DFT results

formula; space group; system; method; remark; result
(11-20) trigonal MgZn2S2Se surface; P3m1; d_slab = 5.9 Å; GGA-PBE; -; theoretical direct band gap 2.460 eV
Ti2VCN2; P-3m1; (10-10) surface, 10.4 Å film; vdW-DF-cx; doubtful; DOS within ~0.2 eV of E_F 0.488 states/eV per atom
(1 0 0) orthorhombic MoGeSi surface; Pmn21; d_slab = 6.8 Å; GGA-PBE; -; DOS within ~0.2 eV of E_F 0.383 states/eV per atom
rhombohedral SiC (silicon carbide); R3m; P at the Si position, -1% biaxial strain in the (111) plane, 1/16 doping; GGA-PBE; doubtful; substitutional energy 1.58 eV